DFT results

tetragonal SnF2 (space group P42/mnm) / GGA-PBE (remark: doubtful: it includes the strain energy of another functional's geometry) / E − E(P212121) 83.63 meV atom⁻¹
fluorite-type SiO2 (space group Fm-3m) / PET-OMat-S (machine-learned potential) / E − E(P212121) 1263 meV atom⁻¹
cubic NaAs (space group F-43m) / PET-OMat-S (machine-learned potential) / E − E(P212121) 982.7 meV atom⁻¹
tetragonal GeF2 (space group P42/mnm) / rev-vdW-DF2 / E − E(P212121) 138.9 meV atom⁻¹
tetragonal TeO2 (space group P42/mnm) / SevenNet-0 (machine-learned potential) / E − E(P212121) 206.0 meV atom⁻¹